At the r²SCAN+rVV10 level, orthorhombic IrC<sub>4</sub>N<sub>2</sub>H<sub>4</sub>Br<sub>2</sub> in Cmmm, no. 65 shows an energy of formation of -0.12 eV per atom.